Computed values

## Ca5MgSe6 (P-62m)
MS1 results
remark: doubtful: the cell and its end members may not have kept one structure
mixing energy relative to MgSe and CaSe in the P63mc structure: 29.21 meV atom⁻¹

## CaMgSe₂ (Amm2)
PBEsol+D3(BJ) results
remark: doubtful: it includes the strain energy of another functional's geometry
mixing energy relative to MgSe and CaSe in the P63mc structure: 20.16 meV atom⁻¹